Simulation summary

Formula	Symmetry	Method	Result
body-centered cubic Ag3PO4	-	the Wannier-Mott model (on r2SCAN's masses and permittivity)	effective Bohr radius of the Mott-Wannier exciton 7.0 Å; Wannier-Mott exciton binding energy 0.250 eV
BaSiN2	C2/c, No. 15	r2SCAN	magnetic moment per atom 0.00 Bohr magnetons per atom
Rb2TeI4Cl2	I4/mmm, No. 139	r2SCAN	magnetic moment per atom 0.00 Bohr magnetons per atom
Li2ScBe3Si3	P-6m2	r2SCAN	mass density 2.35 g/cm³; formation energy with respect to competing phases 103 meV/atom; atomisation energy per atom 3.83 eV atom⁻¹; density of states at the Fermi level 0.33 per eV per atom
TaNb2	I4/mmm, No. 139	isotropic Eliashberg theory in PBEsol	superconducting Tc within the isotropic approximation to Eliashberg theory 11.0 K
InCl3	P63/mmc	rev-vdW-DF2	magnetic moment per atom 0.00 Bohr magnetons per atom
LiCuCO3	Cmcm, No. 63	HSE06	theoretical smallest direct gap 2.71 eV
Rb2GeAs2	Ibam, No. 72	r2SCAN+rVV10	magnetic moment per atom 0.00 Bohr magnetons per atom